formula, system, functional, remark, Al 3p character of the excess-electron orbital in the fragmented anion [%], Cl 3p character of the excess-electron orbital in the fragmented anion [%], root-mean-square (RMS) radius of the attached electron's orbital in the fragmented anion [Å]
gaseous AlCl(NH3), name: amminechloroaluminium, ωB97M-V//ωB97X-D3(BJ), the ion is at best metastable, 93, 4, 2.8